Calculated properties

Q: What does DFT (r2SCAN) give for the (10-11) face of ordered PdIn₀.₂₅Ga₀.₇₅ (space group #146) (slab: large)?
A: The adsorption energy of C by r2SCAN is 3.90 eV, the adsorption energy of CH3 by r2SCAN is 0.79 eV and the adsorption energy of C less that of CH3 by r2SCAN is 3.11 eV.

Task: estimate the DFT (r2SCAN) result for Mg14Rh6IrCu21 (space group R-3) (remark: +2.45 eV on another face).
Answer: adsorption energy of C by r2SCAN 2.84 eV